{"compound": "monoclinic Al8 Co1 Ir1 Pt4", "space_group": "C2/m", "system": "biaxial ε_∥ = -2.4%, (010) plane", "method": "HSE06", "density of states within about 0.4 eV of the Fermi energy [states/eV per atom]": 0.127, "strain energy per atom [meV per atom]": 19.30, "avg. in-plane stress (+ = tension) [GPa]": -9.119}